{"formula": "Lu2Po6Rb3Sc", "sg": "C2/m, #12", "xc": "DFT-HSE06", "mean interatomic distance between scandium and its 6 nearest neighbouring atoms [Å]": 3.062, "mean interatomic distance between lutetium and its 6 nearest neighbouring atoms [Å]": 3.141}
{"formula": "scandium indium lanthanum selenide ScInLa2Se6", "sg": "Pm, #6", "xc": "DFT-HSE06", "mean interatomic distance between scandium and its 6 nearest neighbouring atoms [Å]": 2.746, "mean interatomic distance between indium and its 6 nearest neighbouring atoms [Å]": 2.812}